Simulation summary

When a (100) slab of ZrO2 (zirconium dioxide) in No. 29 (7.9 Å thick) is calculated with PW91, the ionization potential (IP) is 7.36 eV.
When a sheet of HfZrTa2Se8 is calculated with PET-MAD-S 1.6 (machine-learned potential), the mixing energy relative to isostructural HfTaSe4 and ZrTaSe4 sheets is -0.514 meV/atom.